DFT results

With DFT (r2SCAN), we obtain for NbO-type WN (remark: without LO-TO splitting) a highest-frequency Γ mode without LO–TO splitting of 600 1/cm.
Calculations on Mg3ZnO4 (space group C2/m) with PET-OMAD-S (machine-learned potential) yield an average κL at 300 K of 11.93 W/(m K) and a mean κ_lat of the monoisotopic crystal at T = 300 K of 12.36 W/(m K).
With DFT (PBEsol), we obtain for PoGa2S4 (space group I4/m) (+2.4% biaxial strain parallel to (001)) a static k value of 13.1.
With r2SCAN+D3(BJ), we obtain for AuN2Te (space group P-1) a length of lattice vector a of 3.946 Å, a cell parameter along the b axis of 6.493 Å, a theoretical density of 5.609 g/cc, a mean nearest-neighbour (NN) spacing of 1.845 Å and an average nearest-neighbor distance around Au (CN = 2) of 2.619 Å.